HSE06 predicts that a (100)-oriented surface of tetragonal magnesium indium oxide (P4$_1$22) (half a layer of O termination above half a layer of In, half a layer of O and MgIn$_3$O$_4$, from the bulk band edges) has an electron affinity of 4.7 eV.
HSE06 gives a (001)-oriented surface of α-hafnium nitride bromide (Br termination above Hf, from the bulk band edges) an electron affinity of 3.6 eV.
HSE06 gives a (11-20)-oriented surface of rhombohedral HfNb$_3$O$_6$ (R-3) (O termination above O (out of NbO$_2$), NbO (out of NbO$_2$) and NbO, from the bulk band edges) an electron affinity of 3.6 eV.
HSE06 gives a (010)-oriented surface of orthorhombic Ca$_2$MgCrN$_4$ (Pmn2$_1$) (Ca$_2$N$_2$ termination above MgCr, from the bulk band edges) an electron affinity of 1.0 eV.
Measurements on SiC (4H, P63mc) find an electron affinity of 3.17 eV. HSE06 predicts that a (11-20)-oriented surface of 8H-silicon carbide (P6$_3$mc) (SiC termination above SiC, from the bulk band edges) has an electron affinity of 3.9 eV.
HSE06 predicts that the (11-2) surface of Sr2Co(BO3)2 (C2/m) (ending in O over O and Sr, from the bulk band edges) has an electron affinity of 1.0 eV.
r2SCAN+rVV10 predicts that a (001)-oriented surface of orthorhombic C$_2$H$_3$ClCuN (Pnma) (2 H termination above C, from the bulk band edges) has an electron affinity of 1.5 eV.
r²SCAN predicts that the (100) surface of NaYTiO4 (Pbcm) (ending in Na over O, from the bulk band edges) has an electron affinity of 2.1 eV.
r²SCAN predicts that a (010)-oriented surface of monoclinic Ag$_2$SiS$_3$ (P2$_1$/c) (Ag termination above S, half a layer of S, S, Si and Ag, from the bulk band edges) has an electron affinity of 4.0 eV.
HSE06 gives a (110)-oriented surface of monoclinic Ca$_2$CuF$_8$ (C2/m) (F termination above F and Cu, from the bulk band edges) (remark: The electron affinity lies outside the usual range, so it may be wrong) an electron affinity of 8.9 eV.
HSE06 predicts that a (100)-oriented surface of monoclinic PbSe$_3$ (P2$_1$/m) (Se termination above Se and Pb, from the bulk band edges) has an electron affinity of 4.6 eV.
r²SCAN gives the (01-12) surface of Ba4ZrO6 (R-3c) (ending in O over 2 Ba, from the bulk band edges) an electron affinity of -0.7 eV.
r2SCAN+rVV10 gives the (110) surface of antifluorite Rb2S (Fm-3m) (ending in half a plane of Rb2S over Rb2S, from the bulk band edges) an electron affinity of 1.3 eV.
r²SCAN predicts that the (110) surface of MgTa2O6 (P42/mnm) (ending in 2 O over O, from the bulk band edges) has an electron affinity of 4.5 eV.
HSE06 gives a (211)-oriented surface of tetragonal LuCu$_2$O$_4$ (I4$_1$/a) (O termination above LuO$_2$, from the bulk band edges) an electron affinity of 4.8 eV.
r2SCAN+rVV10 gives a (110)-oriented surface of tetragonal AgCuInGaTe$_4$ (I-4) (CuInTe$_2$ termination above Te, from the bulk band edges) an electron affinity of 4.4 eV.